α-quartz GeO2(0001), film thickness 5.6 Å by LDA => surface energy σ 1.97 J m⁻²
CaGa2C2(110) (space group P2/m), film thickness 10.2 Å by PET-OMat-S (machine-learned potential) => surface energy σ -0.12 J m⁻²
ordered PbS0.8Se0.2(11-20) (space group R-3m), film thickness 8.4 Å by PBEsol => surface energy σ 0.36 J m⁻²
In5AlN6(10-10) (space group P31m), film thickness 15.6 Å by MACE-MPA-0+D3(BJ) (machine-learned potential) => surface energy σ 1.67 J m⁻²
Sn2STe (space group R-3m), (11-20) surface, 6.4 Å film by PET-OMat-S (machine-learned potential) => surface energy σ 0.40 J m⁻²
PtSnSe(001) (space group P2_13), film thickness 9.5 Å by PET-OMat-S (machine-learned potential) => surface energy σ 0.69 J m⁻²
hcp Zr(11-20), film thickness 6.4 Å by EAM (force field) (remark: doubtful: the cell's symmetry or starting geometry may have kept it from a lower structure) => surface energy σ 1.91 J m⁻² [measured: Zr (α (hcp), P63/mmc): mean surface energy = 1.9 J/m²]
Sr2TiSnO6(100) (space group I4/m), film thickness 11.3 Å by MACE-MPA-0 (machine-learned potential) => surface energy σ 0.99 J m⁻²
ThB12 (space group Fm-3m), (001) surface, 7.6 Å film by PBEsol => surface energy σ 3.78 J m⁻²
VNbC2(110) (space group P4/mmm), film thickness 6.5 Å by PBEsol (remark: doubtful: it includes the strain energy of another functional's geometry) => surface energy σ 1.60 J m⁻²
TaAsP(010) (space group C2/m), film thickness 5.0 Å by PBEsol => surface energy σ 2.08 J m⁻²
Al2CS(11-20) (space group R3m), film thickness 5.2 Å by PBEsol+D3(BJ) (remark: doubtful: it includes the strain energy of another functional's geometry) => surface energy σ 1.71 J m⁻²
TaNbN2 (space group Imm2), (100) surface, 4.4 Å film by MACE-MPA-0 (machine-learned potential) => surface energy σ 2.65 J m⁻²
dhcp Cu(0001), film thickness 14.5 Å by PBEsol (remark: doubtful: the k-mesh, or the interpolation on it, may be too coarse) => surface energy σ 1.65 J m⁻² [measured: Cu (Fm-3m): mean surface energy = 1.67 J/m²]
LiRh2As(110) (space group Fm-3m), film thickness 6.2 Å by PBEsol => surface energy σ 1.24 J m⁻²
fluorite-type PtAl2(111) (space group Fm-3m), film thickness 17.0 Å by PET-OMat-S (machine-learned potential) => surface energy σ 1.05 J m⁻²